First-principles data

| Formula | Space group | Case | Theory | Remark | Result |
|---|---|---|---|---|---|
| cubic Cu7Ge | Fm-3m | neutral Cu monovacancy (next to 12 Cu), 32-atom cell, Ge-rich | OFR2 | doubtful: it includes the strain energy of another functional's geometry | E_f 0.91 eV |
| Ta2NiGe | P21/m | (010) surface, 7.2 Å film | r2SCAN | - | mean NN distance 2.431 Å; distance between the top and bottom atomic planes of the slab 6.032 Å; min. internuclear distance 2.286 Å |
| rhombohedral ordered Ge3.5Si2.5C | R3m | Ga replacing Ge (site 7 of 7), 1 in 21 | PBEsol | - | DOS within ~0.4 eV of EF 0.122 states/eV per atom |
| CdGeN2 | - | (010)-oriented slab, about 14 Å thick (on the ordered crystal's own axes), with Mg for the outermost Cd | vdW-DF3-opt2 | - | ionisation energy 5.74 eV |